Calculations on an YFeB(1 0 0) slab (P4/nmm, tetragonal) (7.0 Å thick layer) with HSE06 (remark: doubtful: it includes the strain energy of another functional's geometry) yield a surface formation energy of 1.92 J/m2.
Calculations on a MgBe₂P₂(112̄0) slab (P3̄m1, trigonal) (7.3 Å thick layer) with HSE06 yield a surface formation energy of 0.92 J/m2.
Calculations on the (11-20) surface of CdZn2S2Te (P3m1) (4.1 Å film) with WC (remark: doubtful: it includes the strain energy of another functional's geometry) yield a surface formation energy of 0.35 J/m2.
Calculations on a Mg₆Ga₂N(1 1 1) slab (Fm3̄m, cubic) (5.0 Å thick layer) with r2SCAN yield a surface formation energy of 0.74 J/m2.
Calculations on a La₂Pd₆Al(101̄0) slab (P3̄m1, trigonal) (5.0 Å thick layer) with HSE06 (remark: doubtful: it includes the strain energy of another functional's geometry) yield a surface formation energy of 1.15 J/m2.
Calculations on a Ti₆N₂O(101̄0) slab (P3̄1m, trigonal) (8.9 Å thick layer) with HISS (remark: doubtful: it includes the strain energy of another functional's geometry) yield a surface formation energy of 2.98 J/m2.
Calculations on an AuSnSb(0 0 1) slab (P2₁3, cubic) (10.0 Å thick layer) with r2SCAN yield a surface formation energy of 0.44 J/m2.
With PBEsol, we obtain for a SrWO₄(0 1 0) slab (P2/c, monoclinic) (11.6 Å thick layer) a surface formation energy of 0.49 J/m2.
Calculations on the (100) surface of K2NaNbO4 (I-4) (8.6 Å film) with SevenNet-l3i5 (machine-learned potential) yield a surface formation energy of 0.44 J/m2.
Calculations on a HfTiAuN(0 0 1) slab (Cmcm, orthorhombic) (4.3 Å thick layer) with r2SCAN yield a surface formation energy of 1.73 J/m2.
Calculations on a BaAg₂GeS₄(0 0 1) slab (I222, orthorhombic) (4.0 Å thick layer) with PET-OMat-S (machine-learned potential) yield a surface formation energy of 0.28 J/m2.
With MS0, we obtain for the (010) surface of Ta2Ti3C5 (Immm) (8.7 Å film) (remark: doubtful: it includes the strain energy of another functional's geometry) a surface formation energy of 1.66 J/m2.
Calculations on a TiNb₂Ru₃(112̄0) slab (P3̄m1, trigonal) (6.6 Å thick layer) with AM05 (remark: doubtful: it includes the strain energy of another functional's geometry) yield a surface formation energy of 2.45 J/m2.
With HSE06, we obtain for a Sr₄Ca₃(1 1 0) slab (I4/mmm, tetragonal) (9.7 Å thick layer) (remark: doubtful: it includes the strain energy of another functional's geometry) a surface formation energy of 0.39 J/m2.
Calculations on a Ti₂Mo₃Si₄(1 0 0) slab (P2₁/c, monoclinic) (12.3 Å thick layer) with PBEsol yield a surface formation energy of 2.12 J/m2.
Calculations on a Co₂Pt₂NiAl(1 1 0) slab (P4mm, tetragonal) (3.8 Å thick layer) with EAM (force field) yield a surface formation energy of 2.20 J/m2.
With HSEsol, we obtain for a NbMo(1 0 0) slab (P4/nmm, tetragonal) (9.0 Å thick layer) (remark: doubtful: it includes the strain energy of another functional's geometry) a surface formation energy of 2.98 J/m2.
Experimentally, Cu0.4Au0.6 (alloy) has a mean surface energy of 0.91 J/m² (1123 K). With r2SCAN+D3(BJ)+SOC, we obtain for the (110) surface of Au3Cu2 (I4/mmm) (8.0 Å film) (remark: doubtful: it includes the strain energy of another functional's geometry) a surface formation energy of 1.73 J/m2.
With r2SCAN+rVV10, we obtain for the (10-10) surface of Ni2AgIn (P-3m1) (10.2 Å film) (remark: doubtful: it includes the strain energy of another functional's geometry) a surface formation energy of 1.59 J/m2.
Calculations on a MgPbSSe(112̄0) slab (P6̄m2, hexagonal) (8.0 Å thick layer) with PET-OMat-S (machine-learned potential) yield a surface formation energy of 0.18 J/m2.
Calculations on a LaPdMnGe₂(1 0 0) slab (I4̄m2, tetragonal) (6.4 Å thick layer) with PBEsol yield a surface formation energy of 1.53 J/m2.
With HSE06, we obtain for the (101) surface of Zr5RuCo4 (P4/mmm) (9.3 Å film) (remark: doubtful: it includes the strain energy of another functional's geometry) a surface formation energy of 2.44 J/m2.
With PBEsol, we obtain for a V₂FeNiSn₂(1 1 0) slab (I4̄2d, tetragonal) (6.1 Å thick layer) (remark: doubtful) a surface formation energy of 2.12 J/m2.
Calculations on an In₃Te(1 1 0) slab (P4/mmm, tetragonal) (13.9 Å thick layer) with r2SCAN yield a surface formation energy of 0.29 J/m2.